Within DFT (PBE), a sheet of TaSe2 (P63/mmc, #194) (4-layer) is found to have an electronic density of states near the Fermi level (within about 0.2 eV) of 0.803 states/eV per atom. A sheet of ReSTe (R3m) (1 layer) was studied in rev-vdW-DF2, where its electronic density of states near the Fermi level (within about 0.2 eV) equals 0.895 states/eV per atom. NiAs-type NiSb was studied in r2SCAN meta-GGA, where its electronic density of states near the Fermi level (within about 0.2 eV) equals 0.444 states/eV per atom and its average v_F equals 6.663 10⁵ m/s. The (001) surface of B20 NiSi (P213) (4.5 Å film) was studied in DFT (PBEsol), where its electronic density of states near the Fermi level (within about 0.2 eV) equals 0.341 states/eV per atom. Within r2SCAN meta-GGA, the (101) face of LuBa2Cu3O6 (P4/mmm, #123) (film 10.9 angstroms in thickness) is found to have an electronic density of states near the Fermi level (within about 0.2 eV) of 0.320 states/eV per atom. Within DFT (PBEsol), the (001) face of PbBi (Fm-3m, #225) (film 6.4 angstroms in thickness) (remark: doubtful) is found to have an electronic density of states near the Fermi level (within about 0.2 eV) of 0.620 states/eV per atom. The (0001) face of Tl (P63/mmc, #194) (film 13.9 angstroms in thickness) was studied in DFT (PBEsol), where its electronic density of states near the Fermi level (within about 0.2 eV) equals 0.529 states/eV per atom. Within PBE+D3(BJ), a sheet of CuSnO2 (P4mm) (3 layers) (remark: doubtful) is found to have an electronic density of states near the Fermi level (within about 0.2 eV) of 0.362 states/eV per atom. The (100) face of tetragonal MoO2 (film 9.3 angstroms in thickness) was studied in DFT (PBE) (remark: doubtful), where its electronic density of states near the Fermi level (within about 0.2 eV) equals 0.341 states/eV per atom and its spin polarization P close to the Fermi level equals 21.65 %. Nb2CSb MAX phase (P63/mmc, #194) was studied in DFT (PBEsol), where its electronic density of states near the Fermi level (within about 0.2 eV) equals 0.558 states/eV per atom. The (001) face of CoNi2Si6 (Immm, #71) (film 22.7 angstroms in thickness) was studied in DFT (PBEsol), where its electronic density of states near the Fermi level (within about 0.2 eV) equals 0.163 states/eV per atom. Zr3Al (P63/mmc) was studied in AM05, where its electronic density of states near the Fermi level (within about 0.2 eV) equals 0.806 states/eV per atom.